First-principles data

cubic boron arsenide, vacancy-assisted diffusion of substitutional Si on B sites, path: the lowest for long-range travel, charge -2; DFT (r2SCAN) (remark: a rival form or path lies close; not checked against measurements); E_m(ΔV/V_0 = -1.5%, hydrostatic strain): 3.731 eV; E_m(ΔV/V_0 = +1.5%, hydrostatic strain): 3.661 eV; migration energy at -2% biaxial strain in the (001) plane for the most favorable orientation: 3.532 eV; migration energy at +2% biaxial strain in the (001) plane for the most favorable orientation: 3.433 eV; migration energy at -1% strain under uniaxial stress along [110], most favorable orientation: 3.640 eV; migration energy at +1% strain under uniaxial stress along [110], most favorable orientation: 3.640 eV